First-principles data

KTe2 in I4/mcm by r2SCAN → density 4.38 g/cm³, cohesive energy 2.44 eV/atom, states at Fermi level 0.349 per eV per atom
Ca2SnO2 in P4/nmm by r2SCAN+rVV10 → density 4.54 g/cm³, energy above competing phases 154 meV/atom, cohesive energy 5.19 eV/atom, states at Fermi level 0.12 per eV per atom
As2O5 (arsenic pentoxide) in Pnma by r2SCAN+rVV10 → density 4.81 g/cm³, energy above competing phases 57 meV/atom, cohesive energy 4.12 eV/atom; vs expt.: As2O5 (P212121): cohesive energy 4.32 eV per atom; As2O5 (phase not stated): density 4.32 g/cm³ (amorphous powder)
YGe3 in R-3m by r2SCAN → density 5.72 g/cm³, energy above competing phases 173 meV/atom, cohesive energy 4.28 eV/atom, states at Fermi level 0.21 per eV per atom
Ba5Sc2NbO9Br2 in P4mm by r2SCAN+rVV10 → density 5.75 g/cm³, energy above competing phases 35 meV/atom, cohesive energy 6.12 eV/atom, states at Fermi level 0.11 per eV per atom
Zn3Ge5Re4O6N10 in R3m by PBEsol → density 8.74 g/cm³, energy above competing phases -12 meV/atom
Mn3Pd5CuPb in P4/mmm by r2SCAN → density 10.47 g/cm³, energy above competing phases 27 meV/atom, cohesive energy 4.08 eV/atom, states at Fermi level 0.26 per eV per atom
Mg2SnO4 (magnesium orthostannate) in Pbam by r2SCAN → density 4.96 g/cm³, energy above competing phases 44 meV/atom, cohesive energy 5.03 eV/atom; vs expt.: Mg2SnO4 (Fd-3m): density 4.74 g/cm³
AlTaN2 in P3m1 by r2SCAN → density 9.24 g/cm³, energy above competing phases 177 meV/atom, cohesive energy 6.60 eV/atom, states at Fermi level 0.29 per eV per atom
Hf5N6 in P-3m1 by r2SCAN → density 12.39 g/cm³, energy above competing phases 107 meV/atom, cohesive energy 7.29 eV/atom, states at Fermi level 0.14 per eV per atom
AgSO4 (silver(II) sulfate) in Pnma by r2SCAN → density 4.18 g/cm³, energy above competing phases -14 meV/atom, cohesive energy 3.87 eV/atom
AgSc(CO3)2 in P63/m by r2SCAN → density 3.90 g/cm³, energy above competing phases 8 meV/atom, cohesive energy 5.80 eV/atom
Na3BO3 (sodium orthoborate) in P63/m by r2SCAN → density 2.51 g/cm³, energy above competing phases 30 meV/atom, cohesive energy 4.68 eV/atom
TiVO4 in C2/m by r2SCAN → density 3.86 g/cm³, energy above competing phases 11 meV/atom, cohesive energy 6.42 eV/atom
Lu4Pd2N in Fd-3m by r2SCAN → density 11.43 g/cm³, energy above competing phases 41 meV/atom, cohesive energy 5.40 eV/atom, states at Fermi level 0.20 per eV per atom
W4Si8N16F in P-6m2 by r2SCAN → density 6.48 g/cm³, energy above competing phases 68 meV/atom, cohesive energy 6.18 eV/atom, states at Fermi level 0.09 per eV per atom
MgAl2SiN4 in I-42m by r2SCAN → density 3.21 g/cm³, energy above competing phases 43 meV/atom, cohesive energy 5.55 eV/atom
Na4PtO5 in I4/m by r2SCAN → density 5.09 g/cm³, energy above competing phases 98 meV/atom, cohesive energy 3.60 eV/atom, states at Fermi level 0.36 per eV per atom
alpha-hafnium molybdate by r2SCAN+rVV10 → density 4.96 g/cm³, energy above competing phases 22 meV/atom, cohesive energy 6.33 eV/atom
Ca6Bi2S9 in C2/c, spin-paired calculation by r2SCAN+rVV10 → density 3.80 g/cm³, cohesive energy 4.56 eV/atom
K3Mn2HfO6 in C2 by r2SCAN+U → density 5.09 g/cm³, energy above competing phases 33 meV/atom
K2NiF4-type calcium orthogermanate by r2SCAN → density 4.42 g/cm³, energy above competing phases 99 meV/atom, cohesive energy 5.48 eV/atom; vs expt.: density 4.42 g/cm³ (K2NiF4 type, 298 K, X-ray density, X-ray powder diffraction)
YAg in Pm-3m by r2SCAN → density 6.86 g/cm³, energy above competing phases -43 meV/atom, cohesive energy 3.82 eV/atom, states at Fermi level 0.56 per eV per atom
Ir2TiGe in Fm-3m by r2SCAN → density 14.24 g/cm³, energy above competing phases 284 meV/atom, cohesive energy 6.14 eV/atom, states at Fermi level 0.43 per eV per atom
Ba2MgH6 in P-3m1 by r2SCAN+rVV10 → density 4.05 g/cm³, energy above competing phases -28 meV/atom, cohesive energy 2.85 eV/atom
KRh4In5 in P4/nmm by r2SCAN+rVV10 → density 7.52 g/cm³, cohesive energy 4.14 eV/atom, states at Fermi level 0.371 per eV per atom
Mn5FeN2 in Cmmm by r2SCAN → density 6.34 g/cm³, cohesive energy 4.12 eV/atom, states at Fermi level 0.46 per eV per atom
Rh5Bi8 in P-1 by r2SCAN+rVV10 → density 11.69 g/cm³, cohesive energy 4.00 eV/atom, states at Fermi level 0.516 per eV per atom
TiFe2Ni8Ga4Ge in P4/mmm by r2SCAN → density 8.53 g/cm³, energy above competing phases 68 meV/atom, cohesive energy 4.47 eV/atom, states at Fermi level 0.42 per eV per atom
half-Heusler NbCoSb by r2SCAN+rVV10 → density 8.71 g/cm³, cohesive energy 5.06 eV/atom, states at Fermi level 1.137 per eV per atom; vs expt.: density 8.866 g/cm³ (half-Heusler, polycrystal, from lattice constant, hot pressed at 1100 C, X-ray density)
Co2SiB2 in Immm by r2SCAN → density 6.09 g/cm³, energy above competing phases 204 meV/atom, cohesive energy 5.40 eV/atom, states at Fermi level 0.35 per eV per atom
CaCu3 in R-3m by r2SCAN → density 6.06 g/cm³, energy above competing phases 11 meV/atom, cohesive energy 3.54 eV/atom, states at Fermi level 0.37 per eV per atom